DFT results

At the rVV10 level, H<sub>3</sub>OCl (No. 160) (remark: doubtful: two programs disagree under rVV10) shows a V/N of 11.0 Å³/atom.

At the PBEsol+SOC level, ZrSi<sub>2</sub>C<sub>3</sub> (No. 44) (biaxially strained by -3.6% in the (100) plane, cell otherwise fixed) (remark: doubtful: the gap is so narrow that the bands may be crossed or inverted) shows a theoretical band-gap energy of 0.09 eV.

According to HSE06+D3(BJ), AlInO<sub>3</sub> (No. 12) has a frequency of the lowest Γ-point optical mode (negative values denote imaginary frequencies) of 106.1 cm^-1.

According to DFT (PBEsol), AlIr<sub>2</sub>ZrCa (No. 119) (remark: without LO-TO splitting) has an ω<sub>max</sub>(Γ) of 320 cm^-1.